| Compound | Symmetry | Case | Functional | Result |
|---|---|---|---|---|
| Al6P5As | C222, orthorhombic | - | r2SCAN meta-GGA | formation energy per atom -0.73 eV per atom |
| PdPtGe2 | Pmn21, orthorhombic | under an applied pressure of 2.5 GPa | DFT (PBE) | first-shell Pd bond distance (max.) 2.994 angstrom; ΔV/V0 -1.767 % |
| Mo2W | P-3m1, trigonal | uniaxial strain ε = -1.5% along [0001] | DFT (PBEsol) | calculated Eg 0.00 eV |
| AlGaPSb | P3m1, trigonal | - | PET-MAD-S 1.6 (machine-learned potential) | elastic modulus C44 29.18 GPa |